Computed values

At the HSE06+D3(BJ) level, W$_{2}$VS$_{5}$Te [P3m1, #156] (remark: doubtful: it includes the strain energy of another functional's geometry) shows an enthalpy of formation of -0.9 eV atom⁻¹.